Simulation summary

formula & symmetry & case & functional & remark & result \\
\hline
gas-phase dissociative ionization e⁻ + Y(iPr)Cl2 → Y(iPr)Cl⁺ + Cl + 2 e⁻ & - & - & r²SCAN-D4//ωB97X-D3(BJ) & not checked against measurements & thermochemical threshold energy at 0 K 10.94 eV \\
α-Al2O3 & R-3c & Zn on Al's site next to a vacancy of Al, charge -2, spin 1, about C1 symmetry, nucleus: Al with 6 O at 1.83 to 1.96 Å, 4.66 Å from the atom with the most spin & DFT-HSE06 & the isotropic part lacks core polarization & principal ²⁷Al hyperfine value (smallest in size) -8.84 MHz; principal ²⁷Al hyperfine value (middle in size) -10.7 MHz; principal ²⁷Al hyperfine value (largest in size) -10.9 MHz \\
reaction HCOOH* → HCO* + OH* on Rh(211) precovered with 1.7 (MeCp) per nm² & - & 1.78 nm² of surface per periodic cell & r²SCAN+rVV10//rev-vdW-DF2 & the same calculation in rev-vdW-DF2 missed its lab check on clean surfaces' barriers; the layer has a lower arrangement that the search missed; the slab's lower magnetic state isn't used; the clean surface's cell may differ in width & energy of the transition state less that on the clean surface, both relative to the gas -0.07 eV \\
a-InGaZnO (In:Ga:Zn = 3:1:1) & - & O atom (neighbours In at 2.13 Å (which has 5 O), In at 2.13 Å (6 O), In at 2.14 Å (6 O), In at 2.35 Å (5 O)), defect-free, melt-quenched sample 8, broadened by 1 eV, energy scale aligned to the experimental peak of ZnO & LAK with a full core hole on r²SCAN geometries & not checked against measurements; a learned potential made the glass & peak cross-section of the O K-edge absorption (1st of 2 peaks) 1.12 Mb; peak cross-section of the O K-edge absorption (2nd of 2 peaks) 0.81 Mb \\
amorphous Ga-Zn-O with Ga:Zn = 5:1 & - & Ga atom (bonded to 5 O; to 4 O without the defect; 2.81 Å from the defect) at interstitial H (charge +1; as a hydroxyl; nearest metals Ga at 2.3 Å, Ga at 2.8 Å, Ga at 2.9 Å, Zn at 2.9 Å and Ga at 3.1 Å) & HSE06 on r²SCAN geometries & such values missed their lab check; a learned potential made the glass & quadrupole coupling C_Q of ⁷¹Ga -35.3 MHz \\
hexagonal wurtzite Al$_{0.67}$Sc$_{0.33}$N(0001) slab between the Ti-terminated (111) surfaces of two TiN electrodes shorted together & - & 8 cation planes thick, ordered alloy with zigzag chains of the rarer cation, rock-salt TiN strained to fit the film, abrupt single-domain model, polarized from bottom to top, with one N vacancy in the layer of cation plane 6 from the bottom, one per 55 Å², neutral cell & PBEsol with a finer k-mesh on r²SCAN+rVV10 geometries & not checked against measurements; the electrode is strained by up to 5.6% & vacancy formation energy (relative to N2 at 0 K, uncorrected) 4.15 eV \\
amorphous Ga-Zn-O with Ga:Zn = 1:2 & - & Ga atom (bonded to 4 O; 3.89 Å from the defect) at an O vacancy (charge +2; the missing O was bonded to 1 Ga and 3 Zn; nearest metals Zn at 2.3 Å, Zn at 2.8 Å, Zn at 3.3 Å, Zn at 3.3 Å and Zn at 3.6 Å) & LAK on r²SCAN geometries & such values missed their lab check; a learned potential made the glass; includes a lasting rearrangement of the glass & quadrupole coupling C_Q of ⁷¹Ga 17.8 MHz \\
adsorbed MoBr$_4$ on Mo(110) with preadsorbed C$_2$H$_5$ at 3.6 per nm² & - & 1.12 nm² of surface per periodic cell & RPBE//rev-vdW-DF2 & the same calculation in rev-vdW-DF2 missed its lab check on clean surfaces; an adsorbed state may be short-lived & adsorption energy (negative if bound) -2.07 eV \\
Ni monomer at a close-packed step on Nb(110) & - & - & DFT-PBEsol & - & energy at the step's foot relative to the terrace -0.592 eV \\
HfF$_4$ in its bulk form & C2/c & etch reaction HfF4(s) + 2 H2O(g) → HfF2(OH)2(g) + 2 HF(g) & RPBE//r²SCAN+rVV10 & only r2SCAN+rVV10 has a lab check's verdict & overall reaction energy per atom removed 1.60 eV \\
a-InGaZnO (In:Ga:Zn = 2:1:3) & - & 24 In atoms, quenched sample no. 5, free of defects & DFT-r2SCAN & not checked against measurements; a learned potential made the glass & standard deviation over atoms of the initial-state In 1s shift 0.26 eV; lowest initial-state In 1s binding-energy shift (relative to their mean) -0.50 eV; highest initial-state In 1s binding-energy shift (relative to their mean) 0.74 eV \\
gaseous Sb(NMe2) & - & name: (dimethylamido)antimony & binary-encounter-Bethe (BEB) theory on G0W0 levels//ωB97X-D3(BJ) & not checked against measurements; a ground state's spin is unsure & electron-impact ionization rate coefficient (Maxwellian electrons, kT = 2 eV) 1.2e-15 m³/s; electron-impact ionization rate coefficient (Maxwellian electrons, kT = 3 eV) 6.2e-15 m³/s; electron-impact ionization rate coefficient (Maxwellian electrons, kT = 5 eV) 2.9e-14 m³/s; electron-impact ionization rate coefficient (Maxwellian electrons, kT = 10 eV) 1.2e-13 m³/s \\
RuAl (CsCl-type) Σ7(321)[$\bar{1}$11] STGB with Mn substituted for Al & - & boundary loaded with 3.0 solute atoms per nm² & r²SCAN + Landauer transport & this method missed its lab check on pure metals' clean boundaries; the solute hardly binds there; the solute's site lies off the boundary plane; what a magnetic solute adds depends strongly on the functional; may not be converged & specific resistance added to the clean boundary's 0.44 fΩ m²; specific resistance 1.56 fΩ m²; mean electron reflection probability 68.1 %; Landauer conductance per area 0.4366 ×10¹⁵ S/m² \\
t-phase HfO$_2$ (P42/nmc) anion-doped with Se on 1.56% of the anion sublattice & - & fully relaxed Hf$_{32}$O$_{63}$Se supercell & DFT-r2SCAN & not checked against measurements; the tetragonal cell is distorted, and is tetragonal only on average & shortest edge of the pseudocubic cell 5.109 Å; middle edge of the pseudocubic cell 5.130 Å; longest edge of the pseudocubic cell 5.300 Å \\
β-gallia & C2/m & aluminum on the gallium site paired with indium on the gallium site ($\mathrm{Al_{Ga}}$–$\mathrm{In_{Ga}}$), charge 0, on the Ga site with 6 O at 1.94 to 2.07 Å, atom: In with 6 O at 2.07 to 2.21 Å, part of the defect & DFT-r2SCAN & - & Bader charge of In (ground state) 1.97 e \\
amorphous In-Zn-O with In:Zn = 2:1 & - & O atom (of a hydroxyl; neighbours In at 2.14 Å (which has 5 O), In at 2.24 Å (6 O); H at 0.992 Å; 0.99 Å from the defect) at two interstitial H from a split H2 (charge 0; as one H on metal and a hydroxyl; the metals nearest to either H are Zn at 1.6 Å, Zn at 1.7 Å, In at 2.6 Å, Zn at 2.6 Å and In at 2.6 Å) & LAK on r²SCAN geometries & such values missed their lab check; a learned potential made the glass; the sign means little, as η is near 1 & quadrupole coupling C_Q of ¹⁷O 4.94 MHz; field-gradient asymmetry η 0.90 \\